Calculated properties

Q: What does DFT-PBEsol give for ZrCuGe (space group P6_3/mmc)?
A: The elastic constant C33 is 145.5 GPa, the elastic constant C44 is 96.82 GPa, the unscreened plasma energy averaged over polarisation directions is 3.922 eV, the intraband plasma frequency ω_p (E ∥ ab) is 3.274 eV, the c-axis unscreened plasma energy is 4.971 eV and the orientationally averaged ρλ figure of merit is 16.16 10⁻¹⁶ Ω m².

Q: What does DFT-PBEsol give for ZrPd5As (space group P4/mmm)?
A: The elastic constant C33 is 232.8 GPa, the elastic constant C44 is 64.78 GPa, the ν_H is 0.356, the longitudinal sound velocity v_l (polycrystalline) is 4.928 km s⁻¹, the aggregate shear-wave velocity V_S is 2.329 km s⁻¹ and the Debye temperature from elastic constants is 309.7 K.

Q: What does DFT-PBEsol give for MgGa2SiN4 (space group I-42m)?
A: The elastic constant C33 is 234.5 GPa, the elastic constant C44 is 158.7 GPa, the ν_H is 0.266, the longitudinal sound velocity v_l (polycrystalline) is 8.317 km s⁻¹, the aggregate shear-wave velocity V_S is 4.695 km s⁻¹ and the Debye temperature from elastic constants is 699.8 K.

Q: What does DFT-PBEsol give for RuCoNiAl3 (space group P3m1)?
A: The elastic constant C33 is 378.5 GPa, the elastic constant C44 is 87.17 GPa, the unscreened plasma energy averaged over polarisation directions is 4.337 eV, the intraband plasma frequency ω_p (E ∥ ab) is 4.339 eV, the c-axis unscreened plasma energy is 4.332 eV and the orientationally averaged ρλ figure of merit is 13.42 10⁻¹⁶ Ω m².

Q: What does DFT-PBEsol give for HfZr4Cu (space group P4/mmm)?
A: The elastic constant C33 is 139.5 GPa, the elastic constant C44 is 55.22 GPa, the ν_H is 0.342, the longitudinal sound velocity v_l (polycrystalline) is 4.357 km s⁻¹, the aggregate shear-wave velocity V_S is 2.135 km s⁻¹ and the Debye temperature from elastic constants is 261.8 K.

Task: estimate the DFT-PBEsol result for CaPtGa6 (space group P4/mmm).
Answer: elastic constant C33 122.6 GPa, elastic constant C44 34.13 GPa, ν_H 0.329, longitudinal sound velocity v_l (polycrystalline) 4.017 km s⁻¹, aggregate shear-wave velocity V_S 2.028 km s⁻¹ and Debye temperature from elastic constants 255.3 K

Task: estimate the GFN1-xTB (tight binding) result for TiMo2S5Se (space group P3m1) (remark: doubtful: it relaxed to a cell whose proportions differ from the given one's by over 8%).
Answer: elastic constant C33 77.62 GPa, elastic constant C44 6.37 GPa and ν_H 0.316

Task: estimate the DFT-PBEsol result for W2CoRu5 (space group I4/mmm).
Answer: elastic constant C33 466.5 GPa, elastic constant C44 240.0 GPa, highest phonon frequency at q = 0 for the cell used in the calculation 269.7 cm^-1, ν_H 0.282, longitudinal sound velocity v_l (polycrystalline) 6.248 km s⁻¹ and aggregate shear-wave velocity V_S 3.441 km s⁻¹

Q: What does DFT-PBEsol give for LaScNi2Sn2 (space group P-3m1)?
A: The elastic constant C33 is 135.1 GPa, the elastic constant C44 is 49.57 GPa, the ν_H is 0.284, the longitudinal sound velocity v_l (polycrystalline) is 4.667 km s⁻¹, the aggregate shear-wave velocity V_S is 2.561 km s⁻¹ and the Debye temperature from elastic constants is 311.6 K.

Q: What does vdW-DF2 give for BaGeTeO6 (space group P-6c2)?
A: The elastic constant C33 is 109.7 GPa, the elastic constant C44 is 31.11 GPa, the ν_H is 0.297, the longitudinal sound velocity v_l (polycrystalline) is 5.263 km s⁻¹, the aggregate shear-wave velocity V_S is 2.828 km s⁻¹ and the Debye temperature from elastic constants is 374.6 K.

Task: estimate the HSEsol result for ZrCuIn (space group P6_3mc).
Answer: elastic constant C33 173.9 GPa, elastic constant C44 87.26 GPa, ν_H 0.244, longitudinal sound velocity v_l (polycrystalline) 5.119 km s⁻¹, aggregate shear-wave velocity V_S 2.978 km s⁻¹ and Debye temperature from elastic constants 371.9 K

Q: What does DFT-PBEsol give for Ag2Li2SrP2 (space group R-3m)?
A: The elastic constant C33 is 125.4 GPa, the elastic constant C44 is 29.08 GPa, the ν_H is 0.264, the longitudinal sound velocity v_l (polycrystalline) is 4.640 km s⁻¹, the aggregate shear-wave velocity V_S is 2.628 km s⁻¹ and the Debye temperature from elastic constants is 332.2 K.

Task: estimate the DFT-PBEsol result for V4AuC2P (space group P-6m2).
Answer: elastic constant C33 360.3 GPa, elastic constant C44 100.3 GPa, ν_H 0.299, longitudinal sound velocity v_l (polycrystalline) 6.615 km s⁻¹, aggregate shear-wave velocity V_S 3.542 km s⁻¹ and Debye temperature from elastic constants 522.1 K

Q: What does DFT-PBEsol give for PdCu2Ag (space group P4/mmm)?
A: The elastic constant C33 is 170.4 GPa, the elastic constant C44 is 84.97 GPa, the ν_H is 0.362, the longitudinal sound velocity v_l (polycrystalline) is 4.619 km s⁻¹, the aggregate shear-wave velocity V_S is 2.149 km s⁻¹ and the Debye temperature from elastic constants is 302.6 K.

Task: estimate the PBE0+SOC result for CsGeO6I (space group P312).
Answer: elastic constant C33 63.23 GPa, elastic constant C44 12.05 GPa, ν_H 0.298, longitudinal sound velocity v_l (polycrystalline) 4.556 km s⁻¹, aggregate shear-wave velocity V_S 2.445 km s⁻¹ and Debye temperature from elastic constants 317.2 K

Task: estimate the hybrid DFT (HSE06) result for LaW2Si2C (space group P4/mmm).
Answer: elastic constant C33 322.2 GPa, elastic constant C44 105.4 GPa, ν_H 0.229, longitudinal sound velocity v_l (polycrystalline) 6.114 km s⁻¹, aggregate shear-wave velocity V_S 3.625 km s⁻¹ and Debye temperature from elastic constants 472.4 K

Task: estimate the HSE12s result for BaMgRh2N2 (space group P4/mmm).
Answer: elastic constant C33 651.9 GPa, elastic constant C44 8.80 GPa and ν_H 0.332

Task: estimate the rVV10 result for Zr3S2Se2Te2 (space group P3m1).
Answer: elastic constant C33 42.18 GPa, elastic constant C44 10.29 GPa and ν_H 0.253

Q: What does DFT-PBEsol give for Ti4NiCu3 (space group P4mm)?
A: The elastic constant C33 is 212.4 GPa, the elastic constant C44 is 99.10 GPa, the ν_H is 0.300, the longitudinal sound velocity v_l (polycrystalline) is 6.048 km s⁻¹, the aggregate shear-wave velocity V_S is 3.235 km s⁻¹ and the Debye temperature from elastic constants is 450.5 K.

Q: What does DFT-PBEsol give for TiNb5In2 (space group I4/mmm)?
A: The elastic constant C33 is 187.0 GPa, the elastic constant C44 is 73.64 GPa, the ν_H is 0.321, the longitudinal sound velocity v_l (polycrystalline) is 5.213 km s⁻¹, the aggregate shear-wave velocity V_S is 2.675 km s⁻¹ and the Debye temperature from elastic constants is 339.5 K.

Q: What does DFT-PBEsol give for LuSc3B8 (space group P6/mmm)?
A: The elastic constant C33 is 377.8 GPa, the elastic constant C44 is 191.9 GPa, the mixing energy relative to ScB2 and LuB2 in the P6/mmm structure is 6.075 meV atom⁻¹, the ν_H is 0.123, the longitudinal sound velocity v_l (polycrystalline) is 9.202 km s⁻¹ and the aggregate shear-wave velocity V_S is 6.031 km s⁻¹.

Task: estimate the DFT-PBEsol result for YScCS (space group P-3m1).
Answer: elastic constant C33 256.1 GPa, elastic constant C44 86.06 GPa, ν_H 0.219, longitudinal sound velocity v_l (polycrystalline) 7.267 km s⁻¹, aggregate shear-wave velocity V_S 4.358 km s⁻¹ and Debye temperature from elastic constants 561.5 K

Q: What does DFT-PBEsol give for ZrNbTiN3 (space group P6_322)?
A: The elastic constant C33 is 593.1 GPa, the elastic constant C44 is 148.5 GPa, the ν_H is 0.264, the longitudinal sound velocity v_l (polycrystalline) is 8.323 km s⁻¹, the aggregate shear-wave velocity V_S is 4.713 km s⁻¹ and the Debye temperature from elastic constants is 704.4 K.

Q: What does DFT-PBEsol give for ZrTa3Ge2 (space group I4mm)?
A: The elastic constant C33 is 356.4 GPa, the elastic constant C44 is 56.41 GPa, the unscreened plasma energy averaged over polarisation directions is 3.682 eV, the intraband plasma frequency ω_p (E ∥ ab) is 4.203 eV, the c-axis unscreened plasma energy is 2.312 eV and the orientationally averaged ρλ figure of merit is 20.04 10⁻¹⁶ Ω m².